Computed values

Ba3Au2 (space group No. 148), ε_biax = +2% in the (0001) plane
functional: PBE+D3
density of states within about 0.4 eV of the Fermi energy: 0.784 states/eV per atom

NiAs-type CrSb (space group No. 194), P = 10 GPa
functional: r²SCAN+rVV10
density of states within about 0.2 eV of the Fermi energy: 0.435 states/eV per atom
spin polarisation in the vicinity of the Fermi level: 26.46 %
largest local spin magnetic moment μ_spin: 2.870 μ_B
lab value: CrSb (NiAs type, P63/mmc) at ambient pressure: ordered moment 2.8 μB (for Cr, neutron diffraction)

ScB7N8 (space group No. 8), [010] axis strained uniaxially by +2%
functional: PBE+D3(BJ)
mean atomic volume: 9.5 Å^3/atom

Fe3Co10Pd (space group P3m1)
functional: EAM (force field)
B_0: 170 GPa

half-Heusler ScNiSb (space group No. 216)
functional: PBEsol
mean atomic volume: 18.3 Å^3/atom

K2ScBO4 (space group F-43m)
functional: r2SCAN
mean atomic volume: 15.1 Å^3/atom

WReS4 (space group No. 187)
functional: rev-vdW-DF2
density of states within about 0.2 eV of the Fermi energy: 0.632 states/eV per atom

TiHfCN (space group No. 8)
functional: PBEsol
ΔE_f: -1.47 eV per atom

YGaAl2N4 (space group No. 156)
functional: PET-OMat-S (machine-learned potential)
mean atomic volume: 12.7 Å^3/atom

ordered Ga0.2Al0.8P (space group No. 44), [010] axis strained uniaxially by +0.5%
functional: r2SCAN
first-shell Ga bond distance (max.): 2.372 Å

ordered W0.5Mo0.5Ni (space group No. 25), ε_biax = +0.8% in the (100) plane
functional: LAK
remark: doubtful
average electron speed at the Fermi level: 3.412 10⁵ m/s

monoclinic Li2SO4, [010] axis strained uniaxially by -2%
functional: SevenNet-l3i5 (machine-learned potential)
strain energy per atom: 0.804 meV per atom
uniaxial normal stress (compression negative): -1.038 GPa